{"formula": "ScGaB2N4", "sg": "Cmmm, #65", "xc": "HLE17", "average DOS within approximately ±0.2 eV of the Fermi level [states/eV per atom]": 0.202}
{"formula": "BaLu3", "sg": "P4/mmm, #123", "xc": "LAK", "theoretical band-gap energy [eV]": 0.00}
{"formula": "Ti3C2Ge MAX phase", "case": "ε_biax = +1.6% in the (0001) plane", "xc": "HSE06", "theoretical band-gap energy [eV]": 0.00, "measured": "unstrained Ti3C2Ge (MAX phase, P63/mmc): band gap 0 eV (a metal, no gap)"}
{"formula": "MoAg3", "sg": "Pmmm", "xc": "PET-OMat-S (machine-learned potential)", "remark": "without LO-TO splitting", "maximum zone-center phonon frequency (no LO-TO splitting) [cm⁻¹]": 193}
{"formula": "MgZn4Se4Te", "sg": "Imm2, #44", "xc": "GW (G0W0 from HSE06)", "theoretical direct band gap [eV]": 2.682}
{"formula": "Cd7Se5Te2", "sg": "R-3m, #166", "xc": "PBEsol", "lowest optical phonon frequency at Γ (imaginary shown as negative) [cm⁻¹]": 27.87}
{"formula": "Cd2ZnF6", "sg": "P-3m1, #164", "xc": "r²SCAN", "theoretical direct band gap [eV]": 3.244}
{"formula": "In4NAs3", "sg": "P3m1, #156", "case": "same cell size and shape as In4NP3", "xc": "PBEsol", "average DOS within approximately ±0.2 eV of the Fermi level [states/eV per atom]": 0.087}
{"formula": "MgInBr2Cl", "sg": "P4/mmm, #123", "xc": "LAK", "directional harmonic mean hole mass ⟨1/mh*⟩⁻¹ [m0]": 0.608}
{"formula": "LiAgZnSiSe4", "sg": "I-4", "xc": "PBEsol", "volume per atom [Å³ per atom]": 22.7}
{"formula": "TlIn2H3F6", "sg": "C2/m", "xc": "PBEsol", "crystallographic density Dx [g/cc]": 4.053, "avg. NN distance rNN [Å]": 1.548, "unit-cell edge length c [Å]": 5.482, "lattice angle β of the conventional cell [degrees]": 116.4, "avg. distance from Tl to its 6 NNs [Å]": 2.792, "avg. distance from In to its 6 NNs [Å]": 2.743}
{"formula": "La2Co4ZnGe3", "sg": "P-4m2, #115", "xc": "r²SCAN", "volume per atom [Å³ per atom]": 16.7}
{"formula": "AlB2P3", "sg": "P3m1", "xc": "r²SCAN", "lowest optical phonon frequency at Γ (imaginary shown as negative) [cm⁻¹]": 123.5}
{"formula": "Ag2Zn2AlGaTe6", "sg": "P1, #1", "case": "external pressure of 1.5 GPa", "xc": "HLE16", "theoretical band-gap energy [eV]": 0.94}
{"formula": "SrGeF", "sg": "R-3m", "xc": "PBEsol", "theoretical direct band gap [eV]": 0.560}
{"formula": "NbNiGe", "sg": "P63mc, #186", "xc": "MS-B86bl", "volume per atom [Å³ per atom]": 14.3}
{"formula": "ordered Ta0.25Nb0.75B", "sg": "Cm, #8", "xc": "PBEsol", "volume per atom [Å³ per atom]": 11.2}
{"formula": "Cu2HfAs2", "sg": "P-3m1, #164", "xc": "SG4", "volume per atom [Å³ per atom]": 16.5}
{"formula": "TiNbIn", "sg": "I4mm, #107", "xc": "HSE06", "lowest optical phonon frequency at Γ (imaginary shown as negative) [cm⁻¹]": 167.0}
{"formula": "Nb5In", "sg": "P4/mmm, #123", "xc": "PBEsol", "lowest optical phonon frequency at Γ (imaginary shown as negative) [cm⁻¹]": 88.47}
{"formula": "Ca3SeC3", "sg": "P-6m2, #187", "case": "under uniaxial strain of -1.5% in the [0001] direction", "xc": "B3LYP", "lowest optical phonon frequency at Γ (imaginary shown as negative) [cm⁻¹]": 82.48}
{"formula": "TiRh5", "sg": "Cmmm, #65", "xc": "HISS", "theoretical band-gap energy [eV]": 0.00}
{"formula": "Cu2ZnHfSe4", "sg": "I-42m, #121", "xc": "r²SCAN", "remark": "doubtful", "directional harmonic mean hole mass ⟨1/mh*⟩⁻¹ [m0]": 1.604}
{"formula": "CoNiCuIn", "sg": "Pmmm", "xc": "vdW-DF2", "total magnetic moment per atom [μ_B/atom]": 0.28}